Calculated properties

Q: What does r2SCAN give for In₄NP₂As (Pmm2)?
A: The V/N is 23.4 A^3/atom.

Q: What does GFN1-xTB (tight binding) give for Pb₇STe₆ (C2/m) ((001) in-plane biaxial strain of +1%)?
A: The strain energy per atom is 2.259 meV/atom and the mean in-plane stress σ∥ (positive = tensile) is 1.253 GPa.

Task: estimate the HSE06 result for Cd4ZnSe3STe (C2) (C2 order with 40% unlike pairs).
Answer: enthalpy of formation -0.72 eV/atom

Q: What does r2SCAN+D3(BJ) give for W₂VSe₄Te₂ (P3m1)?
A: The volumetric mass density is 8.055 g/cm³, the avg. NN distance rNN is 2.583 Å, the unit-cell parameter a is 3.378 Å, the unit-cell edge length c is 20.65 Å and the ⟨d⟩ from the V site to its 6 NNs is 2.655 Å.